Simulation summary

one-shot HSE06 on r2SCAN+rVV10 orbitals and geometries run on free-standing Hf0.5Zr0.5O2 slab (parent phase: monoclinic P21/c, orientation: (-101), cation layers: 8), 2 H2O adsorbed on each side of the slab per 35 Å² cell, alternating Hf and Zr cation planes (remark: not checked against measurements; sensitive to the arrangement of H; the k-mesh can miss a band edge) finished: bulk-referenced electron affinity (average of the two surfaces) = 1.88 eV
HSE06 on r2SCAN+rVV10 geometries run on a free-standing (110) film of 5 cation layers cut from polar orthorhombic (Pca21) HfO2, polar axis c, bare (remark: not checked against measurements; the k-mesh can miss a band edge) finished: bulk-referenced EA on the higher-vacuum-level side of the slab = 0.85 eV, electron affinity from the bulk CBM at the surface with the lower vacuum level = 0.75 eV